Formula, Space group, Method, Remark, E_f [eV per atom], observed
ordered Al₀.₅In₀.₅As, P4/mmm, SCAN, doubtful: it includes the strain energy of another functional's geometry, 0.10, -
ordered InSb₀.₅As₀.₅, P1, PET-OMat-S (machine-learned potential), -, -0.16, -
CsNaF2, P4/mmm, DFT-PBEsol, -, -2.45, -
Pb₃ZrSn₂O₉, Amm2, SCAN, doubtful: it includes the strain energy of another functional's geometry, -2.02, -
ordered Mg₀.₇₅Cd₀.₂₅O, Cm, MACE-MPA-0 (machine-learned potential), -, -2.31, -
Ta2O5, C2/m, DFT (LDA), doubtful: it includes the strain energy of another functional's geometry, -3.03, "Ta2O5 (β): formation enthalpy -489 kcal/mol, or -3.029 eV/atom (powder, 298.15 K, combustion bomb calorimetry)"
blue gold (AuIn₂), -, LAK, -, -0.29, formation enthalpy -18 kcal/mol (298.15 K)
HgGaSeTe, C2, AM05, doubtful: it includes the strain energy of another functional's geometry, -0.17, -
Co₇Pd₃, P3m1, DFT (r2SCAN), doubtful: it includes the strain energy of another functional's geometry, 0.06, -
Sr2ScBiO6, P4/mmm, DFT-PBE, -, -2.34, -
ordered Ge₀.₅Si₂.₅N₄, Pm, SevenNet-0 (machine-learned potential), -, -0.97, -
ordered Mg₀.₅Zn₀.₅HF, Cmmm, PET-MAD-S 1.6+D3(BJ) (machine-learned potential), -, -1.67, -